| compound | symmetry | method | result |
|---|---|---|---|
| PdRuNiTa | Pmmm | DFT-r2SCAN | shortest Ni–Pd bond length 2.63 angstrom; shortest Ta–Ru bond length 2.63 angstrom |
| Pr6Fe13Bi | I4/mcm | DFT-r2SCAN | nearest-neighbour Fe–Fe distance 2.44 angstrom; shortest Pr–Fe bond length 3.07 angstrom; shortest Pr–Bi bond length 3.43 angstrom |
| Ag₅RuLa₆ | Cmmm | DFT-r2SCAN | shortest La–Ru bond length 3.06 angstrom; shortest La–Ag bond length 3.15 angstrom |
| ZnAgPS₄ | I4̄ | DFT-r2SCAN | shortest P–S bond length 2.06 angstrom; shortest Zn–S bond length 2.34 angstrom; shortest Ag–S bond length 2.53 angstrom |